Computed values

We ran PBEsol on HSE06 geometries on Li on Al's site next to Ti on Al's site in wurtzite AlN (P63mc) (charge +1, spin 1, about C1 symmetry, nucleus: Al with 4 N at 1.87 to 1.89 Å, 4.61 Å from the atom with the most spin) (remark: the ground state is unsure; the isotropic part lacks core polarization) and found that its isotropic component of the aluminum-27 hyperfine interaction is -9.74 MHz and its ²⁷Al anisotropic hyperfine constant b (A∥ = a + 2b) is 0.52 MHz. We ran r2SCAN on HSE06 geometries on the Ga(Al)-Zr(Al) complex in sapphire (Al2O3) (charge 0, spin 1/2, about C1 symmetry, nucleus: Al with 6 O at 1.80 to 2.00 Å, 3.25 Å from the atom with the most spin) (remark: this charge is never the stable one; the isotropic part lacks core polarization) and found that its isotropic component of the aluminum-27 hyperfine interaction is 14.7 MHz and its ²⁷Al anisotropic hyperfine constant b (A∥ = a + 2b) is 0.80 MHz.